Calculated properties

Q: What does r²SCAN on HSE06 geometries give for the complex formed by C replacing Si and interstitial H (C_Si–H_i) in beta-silicon nitride (charge 0, spin 1/2, about Cs symmetry, nucleus: Si with 4 N at 1.72 to 1.80 Å, 2.93 Å from the atom with the most spin, mean of 2 alike) (remark: this charge is never the stable one; the isotropic part lacks core polarization)?
A: The isotropic hyperfine constant a(²⁹Si) is -41.9 MHz and the A_dip(²⁹Si) (A∥ = A_iso + 2A_dip) is -3.08 MHz.